Simulation summary

compound & symmetry & case & method & remark & result \\
\hline
monoclinic Hf6Fe5Ni & C2/m & Os dopant on a Fe site (site 2 of 3), 1 out of 10 & r²SCAN & - & density of electronic states g(E) within roughly 0.4 eV on either side of the Fermi level 0.564 states/eV per atom \\
rhombohedral Ni6ZnGa8 & R-3 & neutral Ga self-interstitial, supercell size: 30 atoms & r2SCAN+rVV10 & - & density of electronic states g(E) within roughly 0.4 eV on either side of the Fermi level 0.265 states/eV per atom \\
ScCu5Sn2 & P4/mmm & - & r²SCAN & - & density of electronic states g(E) within roughly 0.4 eV on either side of the Fermi level 0.315 states/eV per atom \\
L12 FePd3 & Pm-3m & Pb dopant on a Pd site, 1 out of 24 & HISS & - & density of electronic states g(E) within roughly 0.4 eV on either side of the Fermi level 0.351 states/eV per atom; spin polarization ratio near the Fermi energy -30.65 %; highest spin moment of any atom 3.941 μB \\
rhombohedral Fe2SnBiO6 & R3 & Ru dopant on a Fe site (3-fold site), 1 out of 8 & PBEsol & not the ground state & density of electronic states g(E) within roughly 0.4 eV on either side of the Fermi level 0.524 states/eV per atom; spin polarization ratio near the Fermi energy -82.63 %; total spin moment m_s of the cell 32 μB; highest spin moment of any atom 3.654 μB \\
Cu2InS3 & Cm & - & HSE06 & - & density of electronic states g(E) within roughly 0.4 eV on either side of the Fermi level 0.410 states/eV per atom \\
Si6C & R3m & - & SCAN+rVV10 & - & density of electronic states g(E) within roughly 0.4 eV on either side of the Fermi level 0.064 states/eV per atom \\
CaF2-type nickel disilicide & - & Re dopant on a Si site, 1 out of 32 & HSE06 & - & density of electronic states g(E) within roughly 0.4 eV on either side of the Fermi level 0.244 states/eV per atom \\
tetragonal nickel aluminum oxide & I4_1/amd & Co dopant on a Ni site, 1 out of 4 & PBEsol & - & density of electronic states g(E) within roughly 0.4 eV on either side of the Fermi level 0.428 states/eV per atom; spin polarization ratio near the Fermi energy -99.94 %; total spin moment m_s of the cell 9 μB; highest spin moment of any atom 2.477 μB \\
orthorhombic YCo2Ge2 & Cmme & Pd dopant on a Co site (5-fold site), 1 out of 12 & r2SCAN+rVV10 & - & density of electronic states g(E) within roughly 0.4 eV on either side of the Fermi level 0.649 states/eV per atom \\
trigonal Ti2Pd3Te8Se2 & P3m1 & neutral Te on the Pd site (site 3 of 3), supercell size: 45 atoms & r2SCAN+D3(BJ) & - & density of electronic states g(E) within roughly 0.4 eV on either side of the Fermi level 0.517 states/eV per atom \\
cubic Rh2ZnGe & Fm-3m & neutral missing Ge atom, supercell size: 32 atoms & r²SCAN & - & density of electronic states g(E) within roughly 0.4 eV on either side of the Fermi level 0.238 states/eV per atom \\
orthorhombic Pd2Au3In8 & Cmmm & - & r²SCAN & - & density of electronic states g(E) within roughly 0.4 eV on either side of the Fermi level 0.338 states/eV per atom \\
cubic MgPd2Ga & Fm-3m & In dopant on a Mg site, 1 out of 8 & r²SCAN & - & density of electronic states g(E) within roughly 0.4 eV on either side of the Fermi level 0.369 states/eV per atom \\
tetragonal ZrCuAl2 & P4/mmm & neutral missing Cu atom, supercell size: 32 atoms & r2SCAN+SOC & - & density of electronic states g(E) within roughly 0.4 eV on either side of the Fermi level 0.401 states/eV per atom \\
tetragonal ordered Ta2.5Nb0.5Si2 & P4/m & - & WC & - & density of electronic states g(E) within roughly 0.4 eV on either side of the Fermi level 0.548 states/eV per atom \\